Calculated properties

| crystal | space group | case | theory | result |
|---|---|---|---|---|
| cubic magnesium lead selenide MgPb$_3$Se$_4$ | P$\bar{4}$3m, cubic | - | DFT (r2SCAN) | calculated direct gap E$_g$,dir 1.237 eV |
| orthorhombic MgZn$_3$Se$_2$Te$_2$ | Cmm2, orthorhombic | - | DFT (r2SCAN) | mean atomic volume 26.6 Å³/atom |
| trigonal magnesium zinc sulfide MgZn$_5$S$_6$ | P3m1, trigonal | - | DFT-PBEsol | static relative permittivity 8.6 |
| α-UCdO$_4$ | - | biaxially strained by +4.5% in the (0001) plane, cell otherwise fixed | DFT-PBEsol | lowest optical phonon frequency at Γ (imaginary shown as negative) 62.63 cm^-1; mean clamped-ion dielectric constant 7.265; orientationally averaged refractive index in the long-wavelength limit 2.695; signed birefringence (n$_ε$ − n$_ω$) -0.300 |